Computed values

C18H20CuN2O10S2 [P-1] by r2SCAN+rVV10 → average QTAIM charge of N -1.33 e, average QTAIM charge of H 0.16 e, average QTAIM charge of Cu 1.15 e, average QTAIM charge of C 0.46 e, average QTAIM charge of O -1.25 e, average QTAIM charge of S 1.24 e
Sc4MgCu2Au [R-3m] by r2SCAN meta-GGA → average QTAIM charge of Sc 1.43 e, average QTAIM charge of Mg 1.12 e, average QTAIM charge of Cu -2.29 e, average QTAIM charge of Au -2.27 e